Computed values

Compound  Symmetry  Functional  Result
Al1 Pd3 Pt4  I4/mmm, no. 139  r2SCAN  minimum Pd–Pt interatomic distance 2.71 Å; minimum Pt–Al interatomic distance 2.71 Å; dNN(Pd–Pd) 2.76 Å
Ba1 Cu1 Ga1 Ni1  R3m, no. 160  r2SCAN  shear elastic modulus 22.5 GPa; Young's modulus 60.3 GPa; transverse contraction ratio 0.34; crystal density 6.32 g/cm³; bulk modulus of elasticity 60.2 GPa; universal anisotropy 4.0
Ag3 La6 N2  I4/mmm, no. 139  r2SCAN  reflectance dip wavelength 480 nm; dip reflectivity R_dip 33 %
Al4 Ir1 Pd1  C2/m, no. 12  r2SCAN  Drude plasma energy ħΩ_p 4.21 eV; vF,rms 7.13 ×10⁵ m/s; product of resistivity and mean free path 20.6 ×10⁻¹⁶ Ω m²; lowest free-carrier plasma energy 3.39 eV; maximum plasma energy ħω_p 5.22 eV; resistivity × MFP along the best axis 14.6 ×10⁻¹⁶ Ω m²
Al1 Ir4 La2 Sn3  P4̄m2, no. 115  r2SCAN  CIE 1976 lightness 75; color coordinate a* -1; b* 1; CIELAB chroma 1
Ni3 P4 Pt1 Y2  P4̄m2, no. 115  r2SCAN  average volume per atom 14.9 Å³ per atom
NaZnSb  P4/nmm  r2SCAN  reflectance (λ = 450 nm) 49 %; reflectance (λ = 550 nm) 44 %; reflectance (λ = 633 nm) 40 %; reflectance (λ = 650 nm) 39 %
YCr2Mn10  Cmcm  r2SCAN  Y atomic magnetic moment μ(Y) -0.08 μ_B; Cr atomic magnetic moment μ(Cr) -3.09 μ_B
F8 Sr1 Tl2 U1  Pmmm, no. 47  r²SCAN+U  average Bader volume per Tl atom 29.3 Å^3; average Bader volume per Sr atom 17.1 Å^3; average Bader volume per U atom 16.3 Å^3; average Bader volume per F atom 15.2 Å^3
Br6 Cd1 Li1 Y1  P3̄1c, no. 163  r²SCAN+rVV10 shifted to the HSE06 gap  refractive index for 589 nm light polarised normal to the c axis 1.99; refractive index n in the crystallographic c direction at λ = 589 nm 1.97
Au5 Ba2 Sb3  Ibam, no. 72  r²SCAN+rVV10  Drude plasma energy ħΩ_p 2.64 eV; vF,rms 4.57 ×10⁵ m/s; product of resistivity and mean free path 35.1 ×10⁻¹⁶ Ω m²; lowest free-carrier plasma energy 2.11 eV; maximum plasma energy ħω_p 2.93 eV; resistivity × MFP along the best axis 27.9 ×10⁻¹⁶ Ω m²
Ni4SnAs3  Imm2  r2SCAN  density of states at the Fermi level 0.41 per eV per atom